r²SCAN+rVV10 predicts that Na3VS4 (space group #114) (remark: the crystal is unstable) has an energy change ΔE on losing sulfur as a solid of 0.62 eV per S atom.
r²SCAN+rVV10 predicts that Yb4Bi3 (space group I-43d) (no spin) has a volume of 29.9 Å³ per atom.
DFT-HSE06 gives AcPtP (space group P63/mmc) a density of 11.14 g cm⁻³.
DFT-r2SCAN predicts that WCo7P2 (space group #139) has a net magnetic moment μ of 0.18 μ_B/atom.
DFT-r2SCAN predicts that Pa3Pt2Si4 (space group P-62m) has a net magnetic moment μ of 0.00 μ_B/atom.
DFT-r2SCAN gives La2AgAl (space group #225) a density of 6.06 g cm⁻³, an E_hull (compound itself excluded from the hull) of 58 meV/atom, a cohesive energy Ec of 3.89 eV per atom and a DOS(EF) of 0.89 per eV per atom.
DFT-HSE06 predicts that Cs2Rb3Li2F7 (space group #139) has a calculated energy gap of 7.53 eV.
DFT-r2SCAN predicts that Rb2CaPbO4 (space group C2/m) (remark: the crystal is unstable) has an energy cost of O2 loss of 2.11 eV per molecule.
r²SCAN+rVV10 predicts that LaSiTe3 (space group #148) has a net magnetic moment μ of 0.00 μ_B/atom.
DFT-r2SCAN gives LaSbSe (space group P4/nmm) a density of 6.65 g cm⁻³, an E_hull (compound itself excluded from the hull) of -106 meV/atom, a cohesive energy Ec of 4.76 eV per atom and a DOS(EF) of 0.09 per eV per atom.
DFT-r2SCAN predicts that Ba3RhO5 (space group #123) has a density of 6.60 g cm⁻³, an E_hull (compound itself excluded from the hull) of 9 meV/atom, a cohesive energy Ec of 5.15 eV per atom and a DOS(EF) of 0.29 per eV per atom.
r²SCAN+U predicts that NaVF6 (space group R-3) has a mean Li half-cell voltage on discharge to 1.5 V of 2.86 V, a capacity for lithium uptake on discharge to 1.5 V of 713 mAh/g and a volumetric change when discharged against lithium to a 1.5 V cut-off of 3 %.
r²SCAN+rVV10 predicts that Na2Mg3C9Cl8 (space group #164) has a density of 2.22 g cm⁻³, an E_hull (compound itself excluded from the hull) of 32 meV/atom and a cohesive energy Ec of 5.25 eV per atom.
r²SCAN+U predicts that KCr2F6 (space group #2) has a volume of 14.9 Å³ per atom.
r²SCAN+U predicts that Li3CoMn2O6 (space group C2) has a ΔEf of -2.00 eV per atom.
DFT-PBE predicts that ZrRe2Si2 (space group #139) has a ΔEf of -0.35 eV per atom.